NaTa6Nb4S4 (P4/mmm) / r²SCAN / net magnetization 0.00 μB/atom
KMg2ScO4 (001) surface (P2/m) / band alignment in G0W0 (on r²SCAN's bands) / ionisation energy of the most stable surface (G₀W₀) 2.66 eV / electron affinity χ at the G_0W_0 level -4.55 eV
MnFeSnSb2(PO4)6 (R3) / r²SCAN+U / average volume per atom 12.8 Å^3/atom
NiHf(BO3)2 (10-14) surface (R-3) / r²SCAN / surface energy γ 1.08 J m-2
Sr2ScGaSe5 (Cmc2_1) / HSE06 / formation energy -1.75 eV atom⁻¹
Pb15NiS32 (I4) / HSE06 / average volume per atom 23.8 Å^3/atom
Y2N (R-3m) / r²SCAN / shear modulus of elasticity 31 GPa / E-modulus 82 GPa
HfNi5Pt5ZnAl8 (I-4) / r²SCAN / crystal density 10.57 g/cc / energy above the lowest-energy combination of other phases 76 meV atom⁻¹ / cohesion energy 5.21 eV atom⁻¹ / DOS(EF) 0.39 per eV per atom
PdBi (10-12) surface (P6_3/mmc) / r²SCAN+rVV10 / surface energy γ 0.99 J m-2
pyrochlore Cd2Ta2O7 / HSE06 / theoretical Eg^dir 4.11 eV / theoretical E_gap with SO coupling 3.64 eV / crystal density 8.27 g/cc / energy above the lowest-energy combination of other phases -24 meV atom⁻¹ [observed: band gap = 3.35 eV]
Ba2BiInO6 (Fm-3m) / r²SCAN / crystal density 7.60 g/cc / energy above the lowest-energy combination of other phases -28 meV atom⁻¹ / cohesion energy 4.69 eV atom⁻¹ / DOS(EF) 0.01 per eV per atom
LaYN2 (Pnma) / r²SCAN / theoretical energy band gap 1.08 eV